{"formula": "Ta3Mo2", "sg": "Fmmm", "xc": "GGA-PBEsol", "D(E) averaged from about 0.2 eV below to about 0.2 eV above E_F [states/eV per atom]": 0.792}
{"formula": "Co1 Fe1", "case": "(010) thin film, parent-cubic {110} orientation, thickness of about 10 Å, with replacement of the outermost iron by tungsten", "xc": "DFT-LDA", "D(E) averaged from about 0.2 eV below to about 0.2 eV above E_F [states/eV per atom]": 1.385, "spin polarisation in the vicinity of the Fermi level [%]": -41.83, "highest spin moment of any atom [μB]": 2.582}
{"formula": "(110)-oriented C1 N1 Ti2 surface", "sg": "P4/mmm", "case": "8.5 Å thick film", "xc": "GGA-PBE", "D(E) averaged from about 0.2 eV below to about 0.2 eV above E_F [states/eV per atom]": 0.252}
{"formula": "(100)-oriented Ga1 Mn1 Ni2 surface", "sg": "I4/mmm", "case": "3.7 Å thick film", "xc": "GGA-PBE", "D(E) averaged from about 0.2 eV below to about 0.2 eV above E_F [states/eV per atom]": 0.581, "spin polarisation in the vicinity of the Fermi level [%]": -9.16, "highest spin moment of any atom [μB]": 3.831}